DFT results

PBEsol ΔSCF on r2SCAN+rVV10 geometries predicts that a surface Si atom (bonded to 3 O, and to F of the adsorbate; 1.5 Å below the adsorbate-free surface's top heavy atom) beside reacted WF6 (split into F5W (on O) and F (on Si)) on dehydrated amorphous SiO2 with strained, exposed Si sites and 1.4 free OH/nm² (adsorbate coverage of 0.69 per nm²) (remark: its lab check passed, but had no case like this; one small patch, and a learned potential made the glass; the surface is metastable, as it has a lower form; other products may be lower) has a core-level Si 2p3/2 binding energy (from the vacuum level of the adsorbate-free surface, calibrated to one measured line) of 109.03 eV and a core-level Si 2p3/2 binding-energy shift (relative to the substrate's own line) of 0.46 eV.

LDA gives wurtzite ZnO with Hf on 4.17% of the cation sites and compensating vacancies on 4.17% of the cation sites (stress-free, one quasi-random Zn44Hf2O48 cell) (remark: not checked against measurements) a lattice constant a of 3.208 Å and a lattice constant c of 5.094 Å.

r²SCAN gives an H atom (of a hydroxyl; nearest O at 1.000 and 1.69 Å; its O has Ga at 1.93 Å (which has 4 O), In at 2.13 Å (5 O)) at interstitial H (charge -1; as a hydroxyl; nearest metals Ga at 2.4 Å, In at 2.5 Å, Zn at 2.7 Å, In at 2.9 Å and In at 3.0 Å) in low-density amorphous InGaZnO4 (4.75 g/cm³) (remark: such values missed their lab check, which had only other elements; a learned potential made the glass; metals trap two of the electrons, and in HSE06 such forms are almost never as stable as charge +1) a quadrupole coupling C_Q of ²H of 0.195 MHz and a field-gradient asymmetry η of 0.05.

r2SCAN molecular dynamics gives the O primary knock-on atom (PKA) in hafnium oxide (monoclinic baddeleyite structure, axes a < b < c, β = 99°, bonded to 4 Hf, 192-atom cell at 0 K, kicked along [1 0.07 0.37], 61° from pointing at a bonded neighbour, on a line that passes 0.9 Å from the O atom 2.8 Å ahead, one trajectory after a recoil of 27.1 eV) a distance of the struck atom from its site (at 2.49 fs) of 0.45 Å, a distance of the struck atom from its site (at 3.74 fs) of 0.67 Å, a distance of the struck atom from its site (at 5.64 fs) of 0.99 Å, a distance of the struck atom from its site (at 8.29 fs) of 1.41 Å, a distance of the struck atom from its site (at 12.77 fs) of 2.02 Å and a distance of the struck atom from its site (at 19.17 fs) of 2.62 Å.

r²SCAN predicts that an O atom (bonded to 2 Ga and 1 Zn; 2.50 Å from the defect) at an O vacancy holding one H (charge -1; as H on metal; the missing O was bonded to 2 Ga and 1 Zn; nearest metals Ga at 1.2 Å, Ga at 1.8 Å, Zn at 2.5 Å, Ga at 3.3 Å and Ga at 3.3 Å) in amorphous Ga-Zn oxide (Ga:Zn = 5:1) (remark: such values missed their lab check; a learned potential made the glass; metals trap two of the electrons, and in HSE06 such forms are almost never as stable as charge +1; the sign means little, as η is near 1) has a quadrupole coupling C_Q of ¹⁷O of 4.89 MHz and a field-gradient asymmetry η of 0.99.

r²SCAN predicts that slip by 1/2[1-10] on the (111) plane in gallium antimonide (space group F-43m) (shuffle plane, 2% in-plane biaxial tension) (remark: not checked against measurements) has a unstable stacking fault energy (also relaxed sideways) of 1009 mJ/m² and a fraction of the slip at the energy's maximum (also relaxed sideways) of 0.5.

HISS gives a-In-Ga-Zn-O (In:Ga:Zn = 2:1:2) containing an H_i defect (Δμ = 0 relative to ½H2, E_F = CBM, sample 7 with 161 atoms) (remark: a learned potential made the glass; the activation energy is too high, to judge by measurements) a lowest formation energy plus long-range migration barrier (charge +1) of 0.44 eV.

rev-vdW-DF2 predicts that the reaction Si2H6* + I* → SiH3SiH2* + HI* on Si-terminated tetragonal MoSi2(112) (remark: not checked against measurements) has a reaction energy (each species adsorbed separately) of 0.63 eV.

RPBE + transition-state theory with r2SCAN vibrations gives Al2Ti (space group Cmmm) (stoichiometric, a < b) (remark: the same calculation in r2SCAN missed its lab check on diffusion in compounds; a lower path may exist) a Arrhenius activation energy at 300 °C of the net-transport (not tracer) diffusivity of Ti (along b) of 3.46 eV, a log10 of the net-transport (not tracer) diffusivity of Ti in cm²/s at 100 °C (along b) of -47.1, a log10 of the net-transport (not tracer) diffusivity of Ti in cm²/s at 300 °C (along b) of -30.8 and a log10 of the net-transport (not tracer) diffusivity of Ti in cm²/s at 400 °C (along b) of -26.3.

r²SCAN gives an O atom (bonded to 3 In and 1 Ga; 3.94 Å from the defect) at an O vacancy holding one H (charge -1; as H on metal; the missing O was bonded to 2 In and 1 Zn; nearest metals Zn at 1.8 Å, In at 2.1 Å, In at 2.3 Å, In at 3.3 Å and In at 3.4 Å) in amorphous multicomponent oxide with In, Ga and Zn cations in a mole ratio of 2:1:3 (remark: such values missed their lab check; a learned potential made the glass; metals trap two of the electrons, and in HSE06 such forms are almost never as stable as charge +1; includes a lasting rearrangement of the glass) a quadrupole coupling C_Q of ¹⁷O of 2.73 MHz and a field-gradient asymmetry η of 0.56.

optB88-vdW//r2SCAN+rVV10 gives the reaction TiCl4 → TiCl4* (between the inhibitors) at a full inhibitor layer of bis(dimethylamino)dimethylsilane (bound by SiMe2(NMe2)2 → SiC6H17N2* + ½ H2; 1.9 per nm²) on bare Ru(0001) (1.57 nm² cell) (remark: not checked against measurements; the adsorbed precursor is ionized, so this holds only at about one per cell; the inhibitors move aside, over an unknown barrier; the top may be a constrained point on the way into the layer) an activation barrier (from the adsorbed state) of 0.38 eV.

PBE0-D3(BJ)/SMD//B3LYP-D4 predicts that hydrolysis of the Si–N bond in the silicon nitride cluster model Si(NHSiH3)3-NH2 by water in aqueous solution (extra explicit H2O: 3, medium: pure water, mechanism: associative) (remark: this method missed its lab check; the change with temperature is unreliable; ωB97M-V's Si-N barriers are far below those from measured etch rates) has a log10 of the Eyring rate per bond in s⁻¹ (80 °C, in pure water) of -0.6 and a log10 of the Eyring rate per bond in s⁻¹ (160 °C, in pure water) of 0.2.

one-shot HSE06 on r2SCAN+rVV10 orbitals and geometries predicts that a freestanding GaN thin film with (110) surfaces and 12 cation layers derived from the Fm-3m rocksalt structure (before adsorption) (remark: not checked against measurements) has an energy of the crystal that it was cut from relative to the bulk wurtzite (P63mc) phase of 971.7 meV per cation.

ωB97M-V//ωB97X-D3(BJ) gives the capture of a free electron by vapor-phase Mo(NH2)4 with dissociation to Mo(NH2)3⁻ + NH2 (remark: not checked against measurements) a thermochemical threshold energy at 0 K of 2.73 eV.

HSE06 ΔSCF on r2SCAN+rVV10 geometries gives a surface O atom (bonded to H and 2 Zr; 0.1 Å above the adsorbate-free surface's top heavy atom) beside reacted HF (split into F (on Zr) and H (on O)) on bare m-ZrO2(-111) surface (adsorbate coverage of 0.75 per nm²) (remark: its lab check passed, but had no case like this; other products may be lower) a core-level O 1s binding energy (from the vacuum level of the adsorbate-free surface, calibrated to one measured line) of 536.93 eV and a core-level O 1s binding-energy shift (relative to the substrate's own line) of 1.75 eV.

r2SCAN+rVV10 predicts that CO adsorbed on the clean, buckled-dimer Si(100)-p(2×2) surface (associative (non-dissociative) adsorption at 0.85 nm⁻²) (remark: this method missed its lab check) has an adsorption energy (negative if bound) of -1.06 eV.

HSE06-D3(BJ)//r2SCAN+rVV10 gives the reaction [C6H4N3]* + Hf(NMe2)4 → NMe2* + [C6H4N3]Hf(NMe2)3 (Hf(NMe2)4 = tetrakis(dimethylamido)hafnium) at a full inhibitor layer of benzotriazole (bound by benzotriazole + NH2* → C6H4N3* + NH3; 3.4 per nm²) on a-Si3N4 slab terminated by NH2 (4.3 nm⁻²) and NH (4.3 nm⁻²) (supercell area of 1.16 nm²) (remark: not checked against measurements; from a constrained structure, not a true saddle; its edge-sharing tetrahedra may be unusually reactive; one patch of a glass that a learned potential made; the slab has a lower form) a transition-state energy (relative to the separated reactants) of 2.77 eV and an activation barrier (from the adsorbed state) of 3.52 eV.

r2SCAN+rVV10 gives the reaction MoO2Cl2 → MoO2Cl* + Cl* at a full inhibitor layer of 1,2,4-triazole (bound by triazole → C2H2N3* + ½ H2; 5.6 per nm²), less one molecule per cell, on bare TiN(100) (1.78 nm² cell) (remark: its electronic state is in doubt) a Bader charge of the reacting Ti atom at the transition state of 1.91 e, a Bader charge of the reacting Mo atom at the transition state of 2.50 e and a Bader charge of the reacting Cl atom at the transition state of -0.71 e.

RPBE gives diffusive transport of Cl in a bulk bcc Mo matrix (remark: the same calculation in r2SCAN missed its lab check) an energy of the substitutional Cl above the most stable state of Cl there of 0.00 eV and an energy of the Cl interstitial or interstitialcy above the most stable state of Cl there of 2.92 eV.

harmonic transition-state theory on RPBE//rev-vdW-DF2 gives the SiCl3I* → SiCl3* + I* step on the Si-terminated RhSi(011) slab (MnP prototype, axes b < a < c) (remark: only an estimate, as no saddle converged) a log10 of the backward rate constant in s⁻¹ (300 °C, per site at unit coverages) of 2.2 and a log10 of the reaction probability per collision from the gas (300 °C) of -10.2.

PBE0-D3(BJ)/SMD//B3LYP-D4 predicts that the aqueous cleavage of the Si-O bond of Si(OH)2F-OSi(OH)3 (a cluster model of SiO2) by OH⁻ (6 further explicit waters, etchant at 1 mol/L, associative path) (remark: this method missed its lab check) has a Gibbs energy of the reactant complex relative to the separated reactants (25 °C) of -47.4 kJ/mol, a Gibbs energy of the first transition state relative to the separated reactants (Si-O forms and H transfer, 25 °C) of -19.8 kJ/mol, a Gibbs energy of the intermediate relative to the separated reactants (adduct, 25 °C) of -38.8 kJ/mol, a Gibbs energy of the second transition state relative to the separated reactants (Si-O breaks, 25 °C) of 2.1 kJ/mol and a Gibbs energy of the product complex relative to the separated reactants (25 °C) of -41.3 kJ/mol.

harmonic transition-state theory on r2SCAN+rVV10//rev-vdW-DF2 predicts that the dissociation of adsorbed Cp into adsorbed cyclo[CCHCHCHCH] and an adsorbed H atom on Ni(111) (remark: the same calculation in rev-vdW-DF2 missed its lab check on barriers) has a log10 of the forward rate constant in s⁻¹ (200 °C) of 1.6, a log10 of the forward rate constant in s⁻¹ (300 °C) of 3.7, a log10 of the forward rate constant in s⁻¹ (400 °C) of 5.1 and a log10 of the backward rate constant in s⁻¹ (300 °C, per site at unit coverages) of 8.8.

r2SCAN+rVV10//rev-vdW-DF2 predicts that the reaction Co(CH3CH(CH2)NC(CH3)NCH(CH3)CH3)(iPr-amd)* → Co(iPr-amd)* + CH3CH(CH2)NC(CH3)NCH(CH3)CH3* on Co(0001) (iPr-amd: N,N'-diisopropylacetamidinate) (remark: the same calculation in rev-vdW-DF2 missed its lab check; its magnetic state may differ from rev-vdW-DF2's; the barrier may be far too high, as the path may not begin at the reactant's lowest pose; no saddle was found on the path) has an energy of the proposed path's top above the adsorbed reactant of 1.25 eV.

r²SCAN predicts that wurtzite Al0.75Sc0.25N with In on 8.33% of the cation sites (stress-free, one quasi-random Al32Sc12In4N48 cell, uniform polarization reversal through the layered hexagonal structure) (remark: the same calculation in r2SCAN+rVV10 missed its lab check; real films switch at far lower fields) has an intrinsic coercive field from the path's steepest slope (forward) of 20.9 MV/cm and an intrinsic coercive field from the path's steepest slope (backward) of 19.8 MV/cm.

LDA predicts that a parallel bilayer of MoS2 sliding from AbA BcB to AbA CaC stacking (under a vertical pressure of 1 GPa, sites lettered from the bottom, anions in capitals) (remark: not checked against measurements) has a lattice constant (fixed at the lone layer's) of 3.120 Å, a change in the electrostatic potential step (vacuum above minus below) of 202.8 mV, a switchable 2D polarization (half the magnitude of the change in the vertical dipole per area) of 0.898 pC/m, a sliding barrier of 27.00 meV per unit cell, a sliding barrier per area of 3.202 meV/Å² and a peak interlayer shear stress of 905 MPa.

HSE06 on r2SCAN geometries gives an O atom (neighbours Ga at 1.85 Å (which has 4 O), Ga at 1.86 Å (3 O), In at 2.16 Å (5 O); 2.89 Å from the defect) at an O vacancy (charge +1; the missing O was bonded to 3 Ga; nearest metals Ga at 2.0 Å, Ga at 2.0 Å, Ga at 2.4 Å, In at 3.4 Å and Ga at 3.7 Å) in amorphous In-Ga mixed oxide with a molar In-to-Ga ratio of 1:1 (remark: a learned potential made the glass; it may ionize in a larger cell; this form is never the stable one in HSE06) a net s spin on the atom (in its PAW sphere) of 0.011 electrons and a net p spin on the atom (in its PAW sphere) of 0.038 electrons.

DD-PBE0 on HSE06 geometries gives Al replacing Ti (Al_Ti) in anatase (titanium dioxide) (charge 0, spin 1/2, about Cs symmetry, nucleus: Ti with 6 O at 1.84 to 2.07 Å, 2.07 Å from the atom with the most spin) (remark: a lower, rearranged state exists) an isotropic ⁴⁷Ti hyperfine coupling a of 3.04 MHz, an axial ⁴⁷Ti hyperfine coupling b (A∥ = a + 2b) of -0.20 MHz, a quadrupole coupling eQVzz/h of ⁴⁷Ti of 18.0 MHz and a net spin on the atom (in its Voronoi cell) of -0.024 electrons.

ωB97M-V//ωB97X-D3(BJ) predicts that gaseous GaCl(AsH3) (name: (arsine)chlorogallium) has a Ga 4p share of the extra electron's orbital in the relaxed anion of 88 % and a root-mean-square radius of the extra electron's orbital in the relaxed anion of 2.5 Å.

LAK on r2SCAN geometries predicts that Zr-doped InGaZnO4 (R3m, 25% of In sites substituted, 3.1×10²¹ cm⁻³) (gallium and zinc occupying different crystal layers, neutral dopant superlattice, r2SCAN cell parameters of the undoped host, SOC excluded) (remark: not checked against measurements) has a number of free electrons per dopant of 1.

DD-PBE0 on r2SCAN geometries predicts that interstitial La in a-C:H (36 at.% H) (Fermi level at the middle of the band gap) (remark: not checked against measurements; the glass is a bond-switching model; no lower charge was tried) has a most stable charge state of 0.00 e.

PW6B95-D3(BJ)//ωB97X-D3(BJ) predicts that the gas-phase oxidative addition RhCl(CO)2 + H2O → RhH(OH)Cl(CO)2 (remark: the same calculation in ωB97M-V missed its lab check on activation energies) has an activation enthalpy at 298 K (from separated reactants, singlet path) of 75.7 kJ/mol.

HSE06-D3(BJ) on r2SCAN+rVV10 geometries predicts that a bilayer of PtSSe (S-Pt-Se from the bottom) on H-MoTe2 in AbA AbC stacking (site letters run upward, cations lowercase and anions uppercase, layers constrained to equal in-plane lattice constants) (remark: not checked against measurements; sensitive to the layer spacing, which this method didn't relax) has an energy relative to AbA BcA stacking of 214.52 meV per unit cell.